DFT results

LaCuAl2Ga (space group #42) / DFT (PBEsol) / mean atomic volume: 18.9 Å3/atom
CrS2 (space group Pa-3) / r²SCAN+rVV10 / mean atomic volume: 15.8 Å3/atom
Mo3Rh (space group #225) / hybrid DFT (HSE06) / mean atomic volume: 15.0 Å3/atom
HgZnSe2 (space group #186) / PET-OMAD-S (machine-learned potential) / mean atomic volume: 25.4 Å3/atom
La2Ir2Ag (space group #71) / PET-OMat-S (machine-learned potential) / mean atomic volume: 23.1 Å3/atom
CdPdAu6 (space group #139), at 6 GPa / DFT (r2SCAN) / mean atomic volume: 16.8 Å3/atom
YNiAuZn (space group #160) / DFT (r2SCAN) / mean atomic volume: 18.3 Å3/atom
CdHg4Zn3Te8 (space group R3m) / DFT (r2SCAN) / mean atomic volume: 32.8 Å3/atom